Computed values

- SiMe3(NHSiMe3) adsorbed on bare Mo(110), coverage 0.89 per nm², intact: r²SCAN+rVV10 closest bonding distance of adsorbate C to surface Mo 2.63 angstrom, closest bonding distance of adsorbate N to surface Mo 2.62 angstrom, largest change in Si–N bond distance upon adsorption 0.058 angstrom, largest change in C–H bond distance upon adsorption 0.026 angstrom, largest change in N–H bond distance upon adsorption 0.019 angstrom
- gas-phase reaction AsCl2Br → AsCl2 + Br: r²SCAN-D4//PBE0-D3(BJ) bond dissociation enthalpy (BDE) at 298 K 254.1 kJ mol⁻¹
- dried amorphous SiO2, with strained, exposed Si and 1.4 free OH per nm², N atom (bonded to 2 N) of intact adsorbed benzotriazole, coverage 0.69 per nm²: HSE06 ΔSCF on r²SCAN+rVV10 geometries (remark: not checked against measurements; one small patch, and a learned potential made the glass; the surface is metastable, as it has a lower form; less sure, as electrons probably drifted into a level that the hole pulls down) core-level N 1s binding-energy shift (relative to N bonded to 2 N in gaseous benzotriazole) 1.76 eV
- single Cu adatom on Ni(1 ML, pseudomorphic)/Ru(0001): transition-state theory on r²SCAN+rVV10 with PBEsol's prefactor (remark: not checked against measurements; the added element's arrangement is assumed; the prefactor is assumed, and may be tenfold off) exchange frequency per pathway with a surface atom at 25 °C 860 s⁻¹, exchange frequency per pathway with a surface atom at 100 °C 66000 s⁻¹, exchange frequency per pathway with a surface atom at 250 °C 9.3e+06 s⁻¹, exchange frequency per pathway with a surface atom at 400 °C 1.5e+08 s⁻¹
- orthorhombic Hf0.5Zr0.5O2 between TiN(111) electrodes, N atom (bonded to 6 Ti at 2.13 to 2.18 Å; 3.5 Å into the electrode from the electrode's outer plane that the polarization points towards) in a stack: r²SCAN ΔSCF (remark: atoms' shifts narrowly missed their lab check; one small model of the interface; the stack's own moments are left out) N 1s binding energy relative to the Fermi level, calibrated to one measured line 397.07 eV, N 1s BE shift vs. the electrode-interior average 0.01 eV
- surface-bound CH3CHCH2 on aluminum-terminated θ-CuAl2(001): optB88-vdW//rev-vdW-DF2 (remark: the same calculation in rev-vdW-DF2 missed its lab check on binding energies) adsorption free energy in the harmonic approximation at 200 °C and 10 Pa 0.15 eV, adsorption free energy in the harmonic approximation at 300 °C and 10 Pa 0.41 eV, adsorption free energy in the harmonic approximation at 400 °C and 10 Pa 0.68 eV
- dicobalt hexacarbonyl tert-butylacetylene adsorbed on hydroxylated bixbyite Y2O3(111), with 3.1 bridging OH per nm², coverage 0.52 per nm², intact: r²SCAN+rVV10 net atoms-in-molecules (Bader) charge on the adsorbate -0.37 e, adsorption-induced vacuum level shift 0.94 eV
- neutral loss of SiH3O on electron ionization of gaseous SiF(OSiH3) (products: SiF⁺ + SiH3O + 2 e⁻): CCSD(T)//ωB97X-D3(BJ) (remark: not checked against measurements) thermodynamic threshold energy at 0 K 13.10 eV
- XeF2 on Ir(111) precovered with 0.25 ML O in fcc sites, (2×2) cell, molecular adsorption, coverage 0.98 nm⁻²: r²SCAN+rVV10 (remark: at best metastable, as a reacted form is lower in r2SCAN+rVV10) closest bonding distance of adsorbate Xe to surface Ir 3.36 angstrom, largest change in Xe–F bond distance upon adsorption 0.012 angstrom
- bare amorphous InGaZnO4, Zn atom (bonded to 2 C, and to O and Zn of the surface) of intact adsorbed ZnEt2, coverage 0.86 per nm²: r²SCAN on r²SCAN+rVV10 geometries (remark: one small patch, and a learned potential made the glass; at best metastable, as a reacted form is lower) Bader effective charge of zinc in the ground state 0.90 e, Bader charge of Zn with the core hole (hole charge included) 1.44 e, change in adsorbate Bader electron population from the ground state to the core-hole state (overestimates electron transfer) 0.22
- a-GaZnO (Ga:Zn = 1:5), Ga atom (neighbours O at 1.82, 1.85 and 1.86 Å; nearest metal Ga at 2.90 Å; 2.0 Å from the defect) with the most spin in its sphere at an O vacancy (charge +1; the missing O was bonded to 2 Ga and 1 Zn; nearest metals Ga at 1.8 Å, Ga at 2.0 Å, Zn at 2.6 Å, Zn at 3.0 Å and Zn at 3.4 Å): r²SCAN (remark: not checked against measurements; a learned potential made the glass; this method's Ga and In couplings were 30 to 70% too small in two measured radicals; the isotropic part lacks core polarization; this form is never the stable one in HSE06) isotropic hyperfine parameter for ⁶⁹Ga 765 MHz, principal value of A(⁶⁹Ga) with the smallest magnitude 714 MHz, ⁶⁹Ga HFC tensor principal value of intermediate magnitude 716 MHz, ⁶⁹Ga HFC tensor principal value of greatest magnitude 866 MHz
- acidic Si–C hydrolysis (cluster: Si(OH)F2-CH3, model for: low-k SiCOH, etchant: aq. H3O⁺), extra explicit waters: 3, etchant: 1 M, mechanism: associative: ωB97M-V/C-PCM//B3LYP-D4 (remark: this method missed its lab check; probably too high, as the hydronium must stay beside the bond) ΔG(separated reactants → reactant complex) at 25 °C 37.2 kJ mol⁻¹, ΔG(separated reactants → intermediate adduct) at 25 °C 72.3 kJ mol⁻¹, ΔG(TS2) vs. separated reactants (Si–C scission, 3 H transfers, 25 °C) 197.3 kJ mol⁻¹, ΔG of the product complex vs. separated reactants (25 °C) -30.8 kJ mol⁻¹
- Al-O bond breaking by aqueous H2O2 in the Al(OH)2(H2O)-OSi(OH)3 cluster model of Al silicate without splitting the etchant's O-O bond, explicit solvation by 3 further H2O, 1 mol dm⁻³ etchant, mechanism in which the metal first coordinates the new ligand: LC-ωPBE-D3(BJ)/SMD//B3LYP-D4 (remark: this method missed its lab check; the metal has fewer neighbors than in many solids, so may react far more easily than its film; the metal may hold too few waters; ωB97M-V's barriers on metals are below measured ones; forms with a further bridge, which can be much lower, were left out) Gibbs energy of activation at 25 °C taken as the largest increase from the reactants or any preceding minimum 62.9 kJ mol⁻¹, log10 of the per-bond transition state theory rate in s⁻¹ at 25 °C in 1 M etchant 1.8
- oxygen vacancy (V_O) close to the interface between amorphous SiO2 and amorphous InGaZnO4 (model 2), a-SiO2 side, 1.7 Å from interface 1, site with 2 Si nearest neighbors: r²SCAN (remark: one site in one model; a metastable level in HSE06; a nearby site is lower; a lower state of another sort isn't counted; includes a wider rearrangement of the stack; not converged with the cell's size; the same calculation in HSE06 missed its lab check) +1/0 trap level above the valence band edge of amorphous InGaZnO4 1.09 eV
- aqueous equilibrium [SiF(OH)4]⁻ ⇌ [SiO2F(OH)]²⁻ + H2O + H⁺: ωB97M-V/SMD//B3LYP-D4 with 12 explicit outer waters (remark: this method missed its lab check; the method's mean absolute error on like measurements is 1.6 log units) acid ionization constant (pK_a) at 25 °C 11.0, standard-state reaction Gibbs free energy (25 °C) 63.0 kJ mol⁻¹
- bare tungsten(110), reaction HfCp(NMe2)3 → C11H22HfN3* + H* (by C-H scission; HfCp(NMe2)3 = (cyclopentadienyl)tris(dimethylamido)hafnium) at a full inhibitor layer of pyridine (bound by pyridine → C5H4N* + ½ H2; 4.7 per nm²), less one molecule per cell,, 1.48 nm² supercell, gas pressure 10 Pa: transition-state theory on rev-vdW-DF2//r²SCAN+rVV10 (remark: not checked against measurements; a product has no bond to the surface, and might desorb; the inhibitors move aside, over an unknown barrier; with estimated vibrations) log10 of the reverse rate constant in s⁻¹ at 250 °C 6.1
- aqueous conversion of [Zn(C3H3O4)(H2O)5]⁺ (octahedral, singlet, ligand bound by 1 carboxyl O, protonated at carboxyl O) to [Zn(C3H3O4)(H2O)3]⁺ (trigonal bipyramidal, singlet, ligand bound by 2 carboxyl O, protonated at carboxyl O), balanced by liquid water; ligand, in any protonation state: malonate: LC-ωPBE-D3(BJ)/SMD//B3LYP-D4 with no outer waters (remark: not checked against measurements) ΔG° at 25 °C -3.3 kJ mol⁻¹
- gas-phase reaction W(O)Me4 → W(O)Me3 + Me: a collision-limit estimate on PBE0-D3(BJ) (remark: not checked against measurements) upper-limit estimate of log10(k∞ / s⁻¹) at T = 200 °C -0.6, upper-limit estimate of log10(k∞ / s⁻¹) at T = 300 °C 2.9, upper-limit estimate of log10(k∞ / s⁻¹) at T = 400 °C 5.3
- gaseous InCl2(AsH3), name: (arsine)dichloroindium: ωB97X-D3(BJ) charge on the In atom from Hirshfeld population analysis (HPA) 0.36 e, Hirshfeld partial charge on each chlorine atom -0.31 e, Hirshfeld charge on the arsine ligand 0.26 e, In Hirshfeld spin population 0.69, Hirshfeld spin population per Cl atom 0.12, Hirshfeld spin population on the arsine ligand 0.07
- YPd2Sn [Fm-3m], r2SCAN structure: HSE06 (remark: the lattice has imaginary phonons at 295 K in one or more functionals) product of bulk resistivity and electron mean free path, ρ₀λ, for constant mean free path 14.2 ×10⁻¹⁶ Ω m²
- Ta substituting for Ni at the Σ3 (112)[1-10] symmetric tilt grain boundary in CsCl-type NiAl, one solute atom per 0.80 nm²: r²SCAN (remark: not checked against measurements) Δ(2γ_int) per solute atom in the Rice-Wang model, solute in the as-cleaved position (negative = embrittling) 0.16 eV, segregation-induced change in ideal work of fracture per unit area, solute staying at its as-cleaved site 0.03 J/m2, FS segregation energy of the solute from a substitutional site in bulk NiAl, solute remaining at the site exposed by cleavage (negative = bound) -0.79 eV
- TiO2(001) (anatase, hydroxylated, terminal OH at 4.7 nm⁻²), C atom (in C4H13N2OTi; bonded to 3 H and N; one of 4 alike) of the adsorbed product of the step O-Ti(NMe2)3* + H2O → O-Ti(NMe2)2(OH)* + HNMe2 (earlier: Ti(NMe2)4 binds at O-H and loses NMe2 as HNMe2), areal coverage of 0.78 per square nanometer: r²SCAN ΔSCF on r²SCAN+rVV10 geometries (remark: its lab check passed, but had no case like this; the real surface's full reconstruction is left out; the product may have lower forms) C 1s BE (vs. E_vac of the adsorbate-free surface, one-point calibration to experiment) 290.80 eV
- process BBr2I(g) + e⁻ → BBrI(g) + Br⁺(g) + 2e⁻: ωB97M-V//ωB97X-D3(BJ) (remark: not checked against measurements) thermodynamic threshold energy at 0 K 15.92 eV
- bare cobalt(0001), reaction Ru(tmm)(CO)3 → Ru(tmm)(CO)2* + CO* (Ru(tmm)(CO)3 = tricarbonyl(trimethylenemethane)ruthenium) at a full inhibitor layer of (dimethylamino)trimethylsilane (bound by SiMe3(NMe2) → SiC5H14N* + ½ H2; 2.0 per nm²), less one molecule per cell,, slab cell with a surface area of 1.47 nm²: r²SCAN+rVV10 (remark: not checked against measurements) energy of the adsorbed products relative to the separated reactants -3.61 eV